DFT-LDA run on TiZnAl (P63/mmc, #194), -1% [1-100] uniaxial strain (remark: doubtful) finished: DOS near EF (about ±0.2 eV) = 0.504 states/eV per atom